HfZrN2 [P4/mmm] by WC -> ΔEf -1.91 eV/atom
Zr6CB5 [C2/m] by GGA-PBEsol -> ΔEf -0.50 eV/atom
Ti2PbGeO6 [P4mm] by MACE-MPA-0 (machine-learned potential) -> ΔEf -2.43 eV/atom
CoMnSr2O6 [P4/mmm] by WC (remark: doubtful: it includes the strain energy of another functional's geometry) -> ΔEf -2.17 eV/atom
BiPb2PS6 [C2/m] by LDA (remark: doubtful: it includes the strain energy of another functional's geometry) -> ΔEf -0.25 eV/atom
TaTi [R-3m] by GGA-PBE (remark: doubtful: it includes the strain energy of another functional's geometry) -> ΔEf 0.16 eV/atom
Co7Mn [P4/mmm] by GGA-PBE -> ΔEf 0.07 eV/atom
NiLa2Ge3 [P6/mmm] by GGA-PBE -> ΔEf -0.81 eV/atom
GaInB2As4 [P4/mmm] by r²SCAN -> ΔEf 0.77 eV/atom
In2Al2PBi3 [Pmm2] by PET-MAD-S 1.6 (machine-learned potential) -> ΔEf -0.11 eV/atom
NbTaSrLi2S7 [Cmmm] by revPBE (remark: doubtful: it includes the strain energy of another functional's geometry) -> ΔEf -1.04 eV/atom
PdNi2Co3 [P-3m1] by GGA-PBE -> ΔEf 0.06 eV/atom
ordered Si0.375Ge0.625 [Pm] by MS2 -> ΔEf 0.03 eV/atom
B6N5P [R32] by TPSS (remark: doubtful: it includes the strain energy of another functional's geometry) -> ΔEf -0.79 eV/atom
TiHfSi2O8 [P2] by RPBE (remark: doubtful: it includes the strain energy of another functional's geometry) -> ΔEf -2.64 eV/atom
TiF2 [Fm-3m] by SevenNet-l3i5 (machine-learned potential) -> ΔEf -2.78 eV/atom